Within GGA-PBEsol, S substituting for B in TbIr3B2 (space group P6/mmm) (1 in 12) is found to have a ΔE_sub of 1.21 eV.
An iron-for-molybdenum substitution (Fe_Mo) in MoNi2Si3 (space group Pmc2_1) (1 in 4) was studied in HSE, where its ΔE_sub equals 1.28 eV.
Na substituting for Sr in SrAg2S2 (space group Fddd) (1 in 6) was studied in PET-OMat-S (machine-learned potential), where its ΔE_sub equals 2.73 eV.
Hf substituting for Zr in Sc2ZrAl6 (space group P6/mmm) (1 in 6) was studied in HSE, where its ΔE_sub equals 0.35 eV.